Ca₈AsP₃Br₄ [R3̄m, No. 166]; r2SCAN+rVV10; hole mass (in the ab plane): 1.6 m_e; hole mass (along c): 3.5 m_e
Na₂Sc₂ZrSe₆ [C2/m, No. 12]; r2SCAN+rVV10; hole mass (along a): 0.35 m_e; hole mass (along b): 0.36 m_e; hole mass (normal to the ab plane): 6.7 m_e
RaGa₂Te₄ [I422, No. 97]; r2SCAN+rVV10; hole mass (in the ab plane): 0.93 m_e; hole mass (along c): 0.69 m_e
CsDy(SeO₄)₂ [P3̄, No. 147]; r²SCAN; hole mass (in the ab plane): 7.9 m_e; hole mass (along c): 17 m_e